Compound	Space group	System	Functional	Hole eff. mass (directional harmonic avg.) [m_0]	Strain-induced change in total energy [meV atom⁻¹]	Mean in-plane stress (negative in compression) [GPa]
rock-salt CaO	Fm-3m	-3.6% biaxial strain in the (110) plane, other dimensions held	rVV10	0.846	33.97	-11.68